Computed values

compound	case	functional	remark	relative energy with respect to the ferroelectric Pca2_1 phase [meV per formula unit]
monoclinic (P21/c) Hf0.5Zr0.5O2 with Sn on 18.8% of the cation sites	stress-free, one quasi-random Hf13Zr13Sn6O64 cell	LDA	not checked against measurements	-28.4
Ce-doped monoclinic Hf0.5Zr0.5O2 (P21/c) with 3.12% of cation sites substituted	σ = 0, single SQS configuration, Zr16Hf15CeO64	HSE06 on r2SCAN+rVV10 geometries	not checked against measurements	-58.9
Pbca Hf0.5Zr0.5O2 with 6.25% Al cation-site substitution, 1.56% compensating O-site vacancies and 3.12% uncompensated O-site vacancies	σ = 0, single SQS configuration, Hf15Zr15Al2O61	r²SCAN	not checked against measurements	4.8
(Al, Ta)-codoped t-Hf0.5Zr0.5O2 (P42/nmc) with dopants on 3.12% and 3.12% of cation sites, respectively	σ = 0, single SQS configuration, Hf15Zr15AlTaO64	r²SCAN	the same calculation in r2SCAN+rVV10 missed its lab check	35.2
centrosymmetric orthorhombic (Pbcn) HfO2 with Be dopants on 3.12% of the metal sites and dopant-compensating vacancies on 1.56% of the O sites	σ = 0, single SQS configuration, Hf31BeO63	r²SCAN	not checked against measurements	22.9
HfO2:Sc,Ta (3.12 and 3.12 cat%, respectively) in the monoclinic P21/c phase	σ = 0, single SQS configuration, Hf30ScTaO64	HSE06 on r2SCAN+rVV10 geometries	not checked against measurements	-69.8
antipolar orthorhombic (Pbca) Hf0.5Zr0.5O2 with Co on 3.12% of the cation sites and compensating vacancies on 1.56% of the O sites	stress-free, one quasi-random Zr16Hf15CoO63 cell	HSE06 on r2SCAN+rVV10 geometries	not checked against measurements	-7.4
orthorhombic antipolar Hf0.5Zr0.5O2 (space group No. 61, Pbca) containing lutetium on 18.8% of its cation sites and charge-balancing oxygen vacancies on 4.69% of its O sites	σ = 0, single SQS configuration, Hf13Zr13Lu6O61	GGA-PBEsol	not checked against measurements; the polar phase is strongly distorted; a more distorted form of the stress-free antipolar phase is lower	-12.4
antipolar o-Hf0.25Zr0.75O2 (Pbca) with Ce substituted at 6.25% of the cation sites	σ = 0, single SQS configuration, Zr23Hf7Ce2O64	LDA	not checked against measurements	-10.7
Y/Sc co-doped o-HfO2 (nonpolar Pbcn, 6.25 cation% Y, 6.25 cation% Sc, 3.12% of O sites vacant for charge compensation)	σ = 0, single SQS configuration, Hf28Y2Sc2O62	GGA-PBEsol	not checked against measurements	94.7
non-polar orthorhombic (Pbcn) HfO2 with Sc on 6.25% of the cation sites and Ta on 6.25% of the cation sites	stress-free, one quasi-random Hf28Sc2Ta2O64 cell	r2SCAN+rVV10	not checked against measurements	53.8
monoclinic (P21/c) Hf0.5Zr0.5O2 with La on 12.5% of the cation sites, Ce on 6.25% of the cation sites and compensating vacancies on 3.12% of the O sites	stress-free, one quasi-random Hf13Zr13La4Ce2O62 cell	r²SCAN	not checked against measurements; the polar phase is strongly distorted	25.0